Calculated properties

Calculations on an In atom (bonded to 5 O and 1 H; to 5 O without the defect; 2.21 Å from the defect) at an O vacancy holding one H (charge +1; as H on metal; the missing O was bonded to 4 In; nearest metals In at 2.0 Å, In at 2.5 Å, In at 2.6 Å, In at 3.0 Å and In at 3.7 Å) in amorphous In2O3 with r2SCAN (remark: not checked against measurements; a learned potential made the glass; without the cell's charged background, about 0.2 eV higher per unit of positive charge; with the core hole its sign may differ) yield a ΔE_B(In 1s, initial state) with respect to the pristine-film In average of 0.19 eV and an In 1s BE shift (initial state only, same atom, defective minus pristine) of 0.04 eV.
With r2SCAN, we obtain for the Cl dopant at the O site of amorphous In-Ga-O with cation ratio In:Ga = 2:1 (charge +1, as a chloride ion, with Cl bonded to Ga at 2.35 Å, In at 2.57 Å, In at 2.68 Å) (remark: a learned potential made the glass) a highest harmonic frequency from a partial Hessian of the defect atoms only of 275 cm⁻¹ and a net atomic charge of that Cl from Bader analysis of -0.63 e.
Calculations on the formation of the TaCl2⁺/F⁻ ion pair in electron collisions with free TaFCl2 molecules with B2GP-PLYP-D3(BJ)//ωB97X-D3(BJ) (remark: not checked against measurements; a ground state's spin is unsure) yield a thermodynamic energy threshold E_thr at 0 K of 10.78 eV.
Calculations on Ti-site-substituted CaTiO3 in the perovskite structure (1 Hf per 8 f.u.) (stress-free) with PBEsol (remark: not checked against measurements) yield a ΔE_f w.r.t. 0.875 CaTiO3 + 0.125 CaHfO3 (both perovskite) of 34.7 meV per formula unit.
With HSE06 on r2SCAN+rVV10 geometries, we obtain for a slab model of the orthorhombic Pca21 HfO2 (001) surface (free-standing, 6 cation layers) (polar axis c, with 1 × (3 O replaced by 2 N) on each face per 26 Å² cell, faces named by its polarization as cut) (remark: not checked against measurements) an energy of the uncleaved crystal above the bulk monoclinic phase (space group P21/c) of 72.4 meV per cation.
Calculations on a single gas-phase pair of neutral C and Ba atoms (lowest electronic state found, positive if the Ba end is positive) with scalar-relativistic r2SCAN yield a dipole moment μ at an interatomic distance of 0.45 Å of 4.04 D, a dipole moment μ at an interatomic distance of 0.5 Å of 3.30 D, a dipole moment μ at an interatomic distance of 0.6 Å of 1.66 D, a dipole moment μ at an interatomic distance of 0.7 Å of -1.46 D, a dipole moment μ at an interatomic distance of 0.8 Å of 0.19 D and a dipole moment μ at an interatomic distance of 0.9 Å of 1.85 D.
With rev-vdW-DF2//r2SCAN+rVV10, we obtain for pentakis(dimethylamido)tantalum adsorbed on a full inhibitor layer of (dimethylamino)trimethylsilane (bound by SiMe3(NMe2) → SiC5H14N* + ½ H2; 1.9 per nm²) on bare Ru(0001) (1.57 nm² cell) (remark: not checked against measurements) an E_ads of the molecule (negative = bound) of -0.54 eV.
With RPBE on rescaled rev-vdW-DF2 geometries, we obtain for one oxygen atom incorporated on the zirconium sublattice of ZrSi2 at 1.1 Å below the silicon-terminated (021) face (axes c < a < b, O relaxes off the site) (remark: the same calculation in rev-vdW-DF2 missed its lab check on pure metals; metastable, as the impurity lies over 1 eV lower away from the site) an incorporation energy of O in place of Zr (vs. gaseous H2O less H2 for O, crystalline Zr for the removed atom) of 3.67 eV and an energy change on moving the impurity to this site from an equivalent site 4.6 Å below the surface of -0.82 eV.
With HSE06 ΔSCF on r2SCAN+rVV10 geometries, we obtain for an O atom (bonded to S) of gaseous thionyl chloride (SOCl2) (isolated molecule) an O 1s ionization potential (IP, relative to vacuum, aligned to one experimental line) of 539.06 eV and a ΔBE(O 1s) vs. gas-phase H2O (reference O bonded to 2 H) of -0.84 eV.
With PBEsol, we obtain for monoclinic (P21/c) Hf0.5Zr0.5O2 with Sn on 12.5% of the cation sites (stress-free, one quasi-random Hf14Zr14Sn4O64 cell) (remark: not checked against measurements) a mean electronic dielectric constant of 5.11.
Calculations on interstitial oxygen in amorphous indium gallium zinc oxide (In:Ga:Zn = 1:1:4) with HSE06 (relaxed in HSE06) (remark: a learned potential made the glass; not checked against measurements, and a related check on crystals missed) yield a standard deviation over sites of the effective correlation energy U of 0.38 eV.
Calculations on the gas-phase dissociative ionization e⁻ + SnH2(PMe3) → SnH(PMe3)⁺ + H + 2 e⁻ with r2SCAN-D4//ωB97X-D3(BJ) (remark: not checked against measurements) yield a thermodynamic energy threshold E_thr at 0 K of 8.62 eV.
Calculations on interstitial boron (B(i)) in alpha-beryllium monoxide with DD-RSH-CAM (remark: a lower state may be missing; the guest may have taken a host atom's site; this method missed its lab check) yield a highest stable defect charge state of 3 e.
Calculations on the reaction CH2FCHF2(g) → CHF2CH2(g) + F(g) (parent molecule: 1,1,2-trifluoroethane) with PBE0-D3(BJ)//ωB97X-D3(BJ) (remark: not checked against measurements) yield a bond dissociation energy at 0 K of 4.62 eV.
Calculations on the post-reaction complex of the ligand exchange Rh(CH2CHCH2)3 + AlH3 → RhH(CH2CHCH2)2 + AlH2(CH2CHCH2) in the gas phase (singlet) with PBE0-D3(BJ)//ωB97X-D3(BJ) (remark: not checked against measurements) yield an enthalpy relative to the separated reactants at 298 K of -162.4 kJ mol⁻¹.
With transition-state theory with Eckart tunneling on PBE0-D3(BJ)//ωB97X-D3(BJ), we obtain for the gas-phase reaction MoO2Br2 + SiH(OSiH3)3 → MoH(O)2Br + SiBr(OSiH3)3 (second reactant: a molecular model of a hydride; surface modeled: silica) (remark: not checked against measurements) a log₁₀ of the second-order rate constant (cm³ molecule⁻¹ s⁻¹) in the infinite-pressure limit at 100 °C of -29.0, a log₁₀ of the second-order rate constant (cm³ molecule⁻¹ s⁻¹) in the infinite-pressure limit at 200 °C of -26.2, a log₁₀ of the second-order rate constant (cm³ molecule⁻¹ s⁻¹) in the infinite-pressure limit at 300 °C of -24.4 and a log₁₀ of the second-order rate constant (cm³ molecule⁻¹ s⁻¹) in the infinite-pressure limit at 400 °C of -23.2.
With CCSD(T)//ωB97X-D3(BJ), we obtain for the gas-phase dissociative ionization e⁻ + AsEt3 → AsEt2⁺ + C2H5 + 2 e⁻ (remark: not checked against measurements) a thermodynamic energy threshold E_thr at 0 K of 10.13 eV.
With r2SCAN, we obtain for interstitial H in NiSi (space group Pnma) (another low site, H next to 2 Ni and 2 Si, 1.58 Å from the nearest ideal Ni site) a nearest H–Ni separation of 1.59 angstrom and a nearest H–Si separation of 1.81 angstrom.
With r2SCAN-D4/SMD//B3LYP-D4, we obtain for the aqueous cleavage of the Si-O bond of Si(OH)2F-OSiH3 (a cluster model of SiO2) by water (helped by ethylenediamine) (3 further explicit waters, etchant at 1 mol/L, associative path) (remark: this method missed its lab check) an overall free-energy barrier ΔG‡ (25 °C, largest climb from the reactants or any earlier minimum) of 40.9 kJ mol⁻¹ and a base-10 logarithm of the per-bond Eyring rate in s⁻¹ at 25 °C and an etchant concentration of 1 mol L⁻¹ of 5.6.
With HSE06 on r2SCAN geometries, we obtain for an O atom (bonded to 3 In and 1 Zn; 3.09 Å from the defect) at an O vacancy holding one H (charge +1; as H on metal; the missing O was bonded to 3 In and 1 Zn; nearest metals Zn at 2.0 Å, In at 2.2 Å, In at 2.2 Å, In at 2.7 Å and Zn at 3.3 Å) in amorphous In-Zn oxide (In:Zn = 1:1) (remark: such values missed their lab check; a learned potential made the glass) a ¹⁷O quadrupolar coupling constant C_Q of 3.76 MHz.
With r2SCAN, we obtain for P-doped Σ3 (112)[1-10] symmetric tilt grain boundary of fcc Cu (one solute atom per 0.63 nm²) (remark: this method missed its lab check) a minimum segregation energy over all sites, relative to a substitutional site in bulk Cu (negative if bound) of -0.35 eV.
Calculations on the Si PKA in elemental silicon (space group Fd-3m) (bonded to 4 Si, 144-atom cell at 0 K, kicked along [1 0.47 0.85], 16° from pointing at a bonded neighbour, on a line that passes 0.7 Å from the Si atom 2.3 Å ahead, one trajectory after a recoil of 14.3 eV) with HSE06 on r2SCAN geometries (remark: not checked against measurements) yield a highest potential energy of any trajectory frame, referenced to the ideal crystal of 12.68 eV.
Calculations on CH3N(C)CH2CH2NC(ads) → CH3N(C)CH2CHNC(ads) + H(ads) on CoAl(110) with mixed Al/Co termination with harmonic transition-state theory on RPBE//rev-vdW-DF2 yield a log10 of the forward rate constant in s⁻¹ at 200 °C of -1.3, a log10 of the forward rate constant in s⁻¹ at 300 °C of 1.3, a log10 of the forward rate constant in s⁻¹ at 400 °C of 3.1 and a log10 of the reverse reaction rate per site in s⁻¹ at unit coverages and 300 °C of 2.0.
Calculations on the S_Cu substitutional defect at the (112) symmetric [1-10]-tilt grain boundary in θ-CuAl2 (one solute atom per 0.83 nm²) with r2SCAN (remark: not checked against measurements; the solute relaxes over 1 Å off that site) yield an E_seg,min (from a substitutional site in bulk CuAl2, negative if bound) of -0.99 eV.
Calculations on dichlorobis(cyclopentadienyl)hafnium adsorbed on a full inhibitor layer of acetylacetone (enol) (bound by Hacac + NH2* → C5H7O2* + NH3; 3.4 per nm²), less one molecule per cell, on a-Si3N4 with 4.3 NH2/nm² and 4.3 NH/nm² (1.16 nm² cell, gas at 10 Pa) with transition-state theory on HSE06-D3(BJ)//r2SCAN+rVV10 (remark: not checked against measurements; one patch of a glass that a learned potential made; the slab has a lower form; with estimated vibrations) yield a log10 θ_eq of the intact molecule at 250 °C, neglecting reactions of -5.0.
Calculations on an excess Al atom in non-crystalline Ti38B25N37 (relaxed from the largest voids, mean over sites) with PBEsol on r2SCAN geometries (remark: not checked against measurements; a learned potential made the glass) yield a formation energy with μ_Al = E(bulk Al) of -0.33 eV.
Calculations on O2 dissociation (O2* → 2 O*) on Rh(111) with 1.9 preadsorbed Cp ligands per nm² (1.57 nm² cell) with harmonic transition-state theory on RPBE//rev-vdW-DF2 yield a log10 of the forward rate constant in s⁻¹ at 200 °C of 12.1, a log10 of the forward rate constant in s⁻¹ at 300 °C of 12.3, a log10 of the forward rate constant in s⁻¹ at 400 °C of 12.4 and a log10 of the reverse reaction rate per site in s⁻¹ at unit coverages and 300 °C of -8.1.
With PBEsol on rescaled r2SCAN geometries, we obtain for cleavage along a (111) plane doped with In at Au sites in gold (space group Fm-3m) (3.39 In per nm² or 1 per 4 primitive cells of the plane, neutral cell, cut between atomic planes 2.38 Å apart) (remark: not checked against measurements) a change in work of separation per In solute atom vs. the undoped crystal, without surface relaxation of -0.52 eV, an ideal cleavage strength (rigid separation, estimated at the opening where the r2SCAN stress peaks) of 13.0 GPa and a relative shift of the maximum traction from the pure-crystal value, estimated at the opening of maximum traction in r2SCAN of -16.2 %.
Calculations on the gas-phase dissociative electron attachment e⁻ + WOF4(OMe2) → WF4(OMe2) + O⁻ with B2GP-PLYP-D3(BJ)//ωB97X-D3(BJ) (remark: not checked against measurements) yield a thermodynamic energy threshold E_thr at 0 K of 6.28 eV.
Calculations on the gas-phase ion-pair formation e⁻ + GaMe2(NHtBu) → GaMe2⁻ + NHtBu⁺ (rearranged) + e⁻ with r2SCAN-D4//ωB97X-D3(BJ) (remark: not checked against measurements) yield a thermodynamic energy threshold E_thr at 0 K of 7.62 eV.
With harmonic transition-state theory on RPBE//rev-vdW-DF2, we obtain for the elementary step CH3CH(CH3)O* + * → CH3C(CH3)O* + H* on Mo(110) a log10 of the forward rate constant in s⁻¹ at 200 °C of 4.2, a log10 of the forward rate constant in s⁻¹ at 300 °C of 5.7, a log10 of the forward rate constant in s⁻¹ at 400 °C of 6.8 and a log10 of the reverse reaction rate per site in s⁻¹ at unit coverages and 300 °C of 6.4.
Calculations on a short-circuited thin-film capacitor of (001)-oriented P4mm BaTiO3 contacted by the SrO planes of two SrRuO3(001) electrodes (17 cation planes thick, ending in TiO2, at -2.2% biaxial strain, cubic perovskite SrRuO3 strained to fit the film, abrupt single-domain model, at the interface that the polarization points away from) with r2SCAN+rVV10 (remark: not checked against measurements) yield a distance between the film's outermost cation plane and the first electrode plane of 2.02 angstrom, a buckling of the first electrode layer of 0.13 angstrom, an areal Bader charge density of the nearer half of the electrode of 1.85 e/nm², a mean O Bader charge (outermost O sites of the film) of -1.30 e and a maximum protrusion of film oxygen beyond the film's outermost cations of 0.15 angstrom.